First-principles data

compound	space group	case	functional	remark	result
tetragonal ZnCrZr2	P4/mmm	(110) surface, film 11.5 angstroms in thickness	DFT (r2SCAN)	-	DOS near E_F (about ±0.2 eV) 0.748 states/eV per atom; spin polarization around the Fermi energy -42.72 %; maximum site-projected spin moment 3.398 μ_B
cubic CuBa2PoO6	Fm-3m	V_Po^0, 40-atom cell, chemical potentials of the pure elements	DFT-PBEsol	doubtful	E_form 7.2 eV
cubic Laves phase LaAl2	Fd-3m	Ga substituting for Al, 1 in 16	vdW-DF3-opt1	-	DOS near E_F (about ±0.4 eV) 0.610 states/eV per atom
TaAsO5	-	(100)-oriented film, thickness ≈ 10 Å, indices referred to the ordered cell, Se substituted for the outermost O	DFT (r2SCAN)	-	electron affinity (EA) 4.7 eV